Computed values

When an O atom (bonded to 1 In, 1 Ga and 2 Zn; 3.70 Å from the defect) at an O vacancy holding two H (charge +2; as one H on metal and a hydroxyl; the missing O was bonded to 2 In and 2 Ga; nearest metals Ga at 1.8 Å, In at 2.0 Å, Ga at 2.4 Å, In at 2.6 Å and In at 3.7 Å) in a-InGaZnO$_4$ model prepared by cooling at 270 K/ps is calculated with r²SCAN (remark: not checked against measurements; a learned potential made the glass; without the cell's charged background, about 0.2 eV higher per unit of positive charge; with the core hole its sign may differ), the initial-state ΔBE(O 1s) vs. the O mean in the defect-free film is 0.58 eV and the initial-state O 1s core-level shift (CLS) from the same atom's binding energy in the pristine structure is 0.21 eV.